DFT results

## tBuOH adsorbed on bare Co(0001), non-dissociative adsorption, θ = 1.19 nm⁻²
rev-vdW-DF2 results
min. d(O–Co), adsorbate O to surface Co: 2.15 Å